Calculated properties

tetragonal CdSn4Se5 (space group I4/m) by HISS -> computed E_gap 0.47 eV
monoclinic Y2Sc2GeBiTe2 (space group P2/m) by HSE06 hybrid DFT -> computed E_gap 0.00 eV
rhombohedral CaZrNi2Sb2 (space group R3m), (11-20)-oriented surface, 4.3 Å thick film by HSE06 hybrid DFT -> computed E_gap 1.03 eV
rhombohedral Ga2AlB2As5 (space group R3m) by HSE06 hybrid DFT -> computed E_gap 0.93 eV
orthorhombic Fe2Pt6Ni (space group Fmmm) by HSEsol -> computed E_gap 0.00 eV
Pd2TeSeI4 (space group Pm) by DFT-LDA -> computed E_gap 0.00 eV
trigonal LaLuO3 (lanthanum lutetium oxide) (space group P3m1), (11-20)-oriented surface, 3.7 Å thick film by HSE06 hybrid DFT -> computed E_gap 4.03 eV [experiment: bulk LaLuO3 (perovskite, Pnma): optical gap 5.6 eV]
trigonal Ni2Au3CuSn6 (space group P-31m), (11-20)-oriented surface, 3.6 Å thick film by HSE12 -> computed E_gap 0.00 eV